compound & symmetry & case & method & result & experimental value \\
\hline
Cu2HgSnS4 & Aem2 & - & DFT-r2SCAN & crystal density 5.532 g/cm3; mean NN distance 2.324 Å; a-axis length 7.901 Å; lattice parameter b 7.903 Å; length of lattice vector c 11.05 Å & Cu2HgSnS4 (tetragonal, I-42m): density = 5.56 g/cm³ \\
LiNaFr2Se2 & P-4m2 & - & DFT-PBEsol & crystal density 5.559 g/cm3; mean NN distance 3.109 Å; a-axis length 4.841 Å; length of lattice vector c 8.079 Å; mean distance between the selenium site and the 4 closest atoms 2.828 Å & - \\
SnPSe & Immm & - & DFT-PBEsol & crystal density 5.247 g/cm3; mean NN distance 2.473 Å; a-axis length 3.983 Å; lattice parameter b 5.464 Å; length of lattice vector c 13.30 Å; mean distance between the tin site and the 9 closest atoms 3.122 Å & - \\
Pt9Pd3Sc2Mg2 & Cm & ordered, space group Cm, 42% unlike pairs & DFT-r2SCAN & crystal density 14.88 g/cm3; mean NN distance 2.775 Å; a-axis length 7.916 Å; lattice parameter b 7.890 Å; length of lattice vector c 8.843 Å; β (conventional cell) 116.5 deg & - \\
GaCr4Te4Se4 & F-43m & - & DFT-PBEsol & crystal density 6.723 g/cm3; mean NN distance 2.404 Å; a-axis length 10.29 Å; mean distance between the chromium site and the 3 closest atoms 2.347 Å & - \\
Nb3VMoC5 & Cm & - & DFT-r2SCAN & crystal density 7.566 g/cm3; mean NN distance 2.156 Å; a-axis length 9.827 Å; lattice parameter b 4.400 Å; length of lattice vector c 6.951 Å; β (conventional cell) 134.8 deg & - \\
MoCa2SrN4 & Pmn21 & external pressure of 4 GPa & DFT-HSE06 & crystal density 4.482 g/cm3; mean NN distance 2.062 Å; distance from strontium to the closest atom in its first coordination shell 2.548 Å; longest Sr bond length in the first coordination shell 2.778 Å; volume change -15.12 % & - \\
BiIn2YTe6 & Cm & - & r2SCAN+D3(BJ) & crystal density 6.373 g/cm3; mean NN distance 2.938 Å; a-axis length 21.16 Å; lattice parameter b 4.273 Å; length of lattice vector c 7.563 Å; β (conventional cell) 99.71 deg & - \\
Sn3Cu7Co2 & P3m1 & - & DFT-PBEsol & crystal density 9.487 g/cm3; mean NN distance 2.562 Å; a-axis length 4.228 Å; length of lattice vector c 10.39 Å; mean distance between the cobalt site and the 14 closest atoms 2.757 Å & - \\
HfMoSi3C5 & P3m1 & - & DFT-r2SCAN & crystal density 5.832 g/cm3; mean NN distance 1.931 Å; a-axis length 3.192 Å; length of lattice vector c 13.51 Å; mean distance between the hafnium site and the 4 closest atoms 2.112 Å & - \\
PbNa2I4 & P2/m & - & DFT-HSE06 & crystal density 4.532 g/cm3; mean NN distance 3.193 Å & - \\
PbBaBr & R-3m & - & r2SCAN+D3(BJ) & crystal density 6.278 g/cm3; mean NN distance 3.188 Å; a-axis length 5.028 Å; length of lattice vector c 30.76 Å; mean distance between the bromine site and the 3 closest atoms 3.206 Å & - \\
ZnC2N2S2 & C2/c & - & DFT-r2SCAN & crystal density 2.422 g/cm3; mean NN distance 1.433 Å; a-axis length 12.86 Å; lattice parameter b 5.352 Å; length of lattice vector c 7.236 Å; β (conventional cell) 91.81 deg & - \\
Na3SiTe3 & C2/m & - & DFT-PBEsol & crystal density 3.788 g/cm3; mean NN distance 2.775 Å; a-axis length 9.030 Å; lattice parameter b 12.86 Å; length of lattice vector c 8.295 Å; β (conventional cell) 119.1 deg & Na3SiTe3 (monoclinic): density = 3.7 g/cm³ (directly measured) \\
Cu2Ni3Ir & P-3m1 & - & DFT-r2SCAN & crystal density 11.84 g/cm3; mean NN distance 2.513 Å; a-axis length 5.068 Å; length of lattice vector c 6.246 Å; mean distance between the iridium site and the 12 closest atoms 2.542 Å & - \\
Ni3P2 & P-4m2 & - & DFT-r2SCAN & crystal density 6.563 g/cm3; mean NN distance 2.193 Å; a-axis length 3.227 Å; length of lattice vector c 5.784 Å; average Ni-site bond length (first coordination sphere) 2.292 Å & - \\
Cu7Co & P-6m2 & - & DFT-r2SCAN & crystal density 8.381 g/cm3; mean NN distance 2.354 Å; a-axis length 4.003 Å; length of lattice vector c 7.192 Å; mean distance between the cobalt site and the 11 closest atoms 2.486 Å & - \\
Pt4Fe3Si & I4/mmm & - & DFT-PBEsol & crystal density 15.05 g/cm3; mean NN distance 2.639 Å; a-axis length 3.831 Å; length of lattice vector c 14.67 Å; mean distance between the platinum site and the 14 closest atoms 2.813 Å & - \\
AuAgPt3 & P1 & - & DFT-r2SCAN & crystal density 18.46 g/cm3; mean NN distance 2.795 Å; a-axis length 4.848 Å; lattice parameter b 4.848 Å; length of lattice vector c 11.92 Å & - \\
Y6O6TeS2 & P-31m & - & DFT-PBEsol & crystal density 5.378 g/cm3; mean NN distance 2.366 Å; a-axis length 6.587 Å; length of lattice vector c 6.749 Å; mean distance between the yttrium site and the 4 closest atoms 2.266 Å & - \\
InSb4S7 & P-3m1 & - & r2SCAN+rVV10 & crystal density 4.778 g/cm3; mean NN distance 2.704 Å; a-axis length 3.912 Å; length of lattice vector c 21.67 Å; average S-site bond length (first coordination sphere) 2.776 Å & - \\
ZnCu2Pb2O2S2 & I4/mmm & - & DFT-HSE06 & crystal density 8.164 g/cm3; mean NN distance 2.332 Å; a-axis length 4.034 Å; length of lattice vector c 17.58 Å; mean distance between the lead site and the 4 closest atoms 2.610 Å & - \\
AlRu3Co4 & Cm & - & DFT-PBEsol & crystal density 9.935 g/cm3; mean NN distance 2.441 Å; a-axis length 8.812 Å; lattice parameter b 2.667 Å; length of lattice vector c 8.484 Å; β (conventional cell) 108.4 deg & - \\
Ir4Ni5Pt & Amm2 & - & DFT-PBEsol & crystal density 16.82 g/cm3; mean NN distance 2.560 Å; a-axis length 3.724 Å; lattice parameter b 3.723 Å; length of lattice vector c 17.91 Å; mean distance between the iridium site and the 12 closest atoms 2.601 Å & - \\
ordered Si0.5Ge0.5S2 & P2221 & - & DFT-HSE06 & crystal density 2.699 g/cm3; mean NN distance 2.159 Å & - \\
Mo2Ba2PO5 & P4/mmm & - & DFT-r2SCAN & crystal density 6.546 g/cm3; mean NN distance 2.241 Å; a-axis length 4.093 Å; length of lattice vector c 8.746 Å; mean distance between the phosphorus site and the 2 closest atoms 2.307 Å & - \\
SrCuNiP2 & F222 & F222 order & DFT-r2SCAN & crystal density 5.697 g/cm3; mean NN distance 2.481 Å; a-axis length 5.731 Å; lattice parameter b 9.658 Å; length of lattice vector c 17.18 Å & - \\
Pb2Te5 & C2/m & - & DFT-r2SCAN & crystal density 6.511 g/cm3; mean NN distance 2.911 Å; a-axis length 14.83 Å; lattice parameter b 4.397 Å; length of lattice vector c 9.914 Å; β (conventional cell) 123.9 deg & - \\
SnCuAg2Te4 & Ama2 & - & DFT-r2SCAN & crystal density 6.111 g/cm3; mean NN distance 2.664 Å; a-axis length 8.867 Å; lattice parameter b 8.935 Å; length of lattice vector c 12.46 Å & - \\
Hf3As4 & C2/m & - & DFT-r2SCAN & crystal density 8.936 g/cm3; mean NN distance 2.654 Å; a-axis length 12.70 Å; lattice parameter b 3.789 Å; length of lattice vector c 6.581 Å; β (conventional cell) 101.4 deg & - \\
B4NP2As & P3m1 & - & DFT-r2SCAN & crystal density 3.740 g/cm3; mean NN distance 1.847 Å; a-axis length 3.110 Å; length of lattice vector c 10.29 Å; average B-site bond length (first coordination sphere) 1.909 Å & - \\
Pb2HgZn2Se5 & R3m & - & DFT-r2SCAN & crystal density 6.406 g/cm3; mean NN distance 2.635 Å; a-axis length 4.169 Å; length of lattice vector c 58.92 Å; mean distance between the lead site and the 4 closest atoms 2.945 Å & - \\